Calculated properties

HSE06 on r2SCAN geometries run on low-density a-InGaZnO₄ (ρ = 5.53 g/cm³), In atom (bonded to 5 O; 2.99 Å from the defect) at interstitial H (charge +1; as a hydroxyl; nearest metals In at 2.6 Å, Ga at 2.6 Å, In at 3.0 Å, Ga at 3.0 Å and Zn at 3.5 Å) (remark: such values missed their lab check, which had only other elements; a learned potential made the glass; includes a lasting rearrangement of the glass) finished: quadrupole coupling constant C_Q of ¹¹⁵In = -280 MHz